- Al<sub>3</sub>Cu<sub>2</sub> in P-3m1, No. 164, randomly distributed substitutional Cu on Al sites, 6.0 defects per 100 lattice sites, i.e. 10% of the Al sublattice: PBEsol typical distance from Cu to the nearest Cu 2.58 Å, typical distance from Cu to the nearest Al 2.44 Å, typical distance from Al to the nearest Al 2.77 Å